DFT results

a Si dangling bond (backed by three C) near the interface of SiO2 on the polar faces of 4H-SiC, 0.8 Å into the 4H-SiC from interface 1, the Si face, (0001), of 4H-SiC against SiO2, total charge 0, reaction: Si• + H2 → Si-H + H
functional: r²SCAN
remark: one path at one site in one model; the released atom ends up bonded, not free; the same calculation in HSE06 missed its lab check
initial-state energy, EIS, with the lone neutral dangling bond and H2 in the gas phase as the energy zero: 0.06 eV
relative energy of the transition state (zero: separated neutral dangling bond and H2 gas molecule): 0.93 eV
EFS relative to neutral DB + H2(g): -1.15 eV
ΔE(∞), reactants and products each at infinite separation: 1.03 eV

interface between SiO2 and Si(001), Si dangling bond (backed by three Si, a model of the Pb1 centre) near the interface, 0.6 Å into the Si from interface 2, total charge 0, reaction: Si• + H2 → Si-H + H
functional: r²SCAN+rVV10
remark: one path at one site in one model; the same calculation in HSE06 missed its lab check
initial-state energy, EIS, with the lone neutral dangling bond and H2 in the gas phase as the energy zero: 0.00 eV
relative energy of the transition state (zero: separated neutral dangling bond and H2 gas molecule): 1.02 eV
ΔE(∞), reactants and products each at infinite separation: 1.14 eV

Si2=N• dangling bond near the Si3N4/polar Al0.25Ga0.75N interfaces, 1.8 Å into the amorphous Si3N4 from interface 2, the N face, (000-1), of Al0.25Ga0.75N against Si3N4, total charge 0, reaction: among the atoms of N• + H2, a step that breaks N-H and N-H and forms N-Si, N-H and Si-H
functional: LC-ωPBE
remark: one path at one site in one model; the dangling bond's spin starts on another atom; not checked against measurements
initial-state energy, EIS, with the lone neutral dangling bond and H2 in the gas phase as the energy zero: -2.36 eV
ΔE(∞), reactants and products each at infinite separation: -0.33 eV